Computed values

methylated amorphous SiO2 (a model of SiOCH), with 2.8 Si-CH3 and 1.4 OH per nm², dichlorodimethylsilane adsorbed, 1.45 nm² cell by transition-state theory on r2SCAN+rVV10 (remark: not checked against measurements; one patch of a glass that a learned potential made; the slab may have a lower form) => molecular desorption activation energy from the local Arrhenius slope at 250 °C 0.48 eV, log10 of the pre-exponential factor for molecular desorption in s⁻¹ at 250 °C 16.4, log10 of the rate coefficient for molecular desorption in s⁻¹ at 150 °C 10.6, log10 of the rate coefficient for molecular desorption in s⁻¹ at 250 °C 11.7, log10 of the rate coefficient for molecular desorption in s⁻¹ at 350 °C 12.5, log10 of the rate coefficient for molecular desorption in s⁻¹ at 450 °C 13.0
(Zn, Sn)-codoped w-GaN with Zn on 8.33% and Sn on 8.33% of cation sites, stress-free, one quasi-random Ga40Zn4Sn4N48 cell by DFT (LDA) (remark: not checked against measurements) => static dielectric constant perpendicular to c at fixed strain 10.45, ε_zz (static, z ∥ c) at constant strain 11.82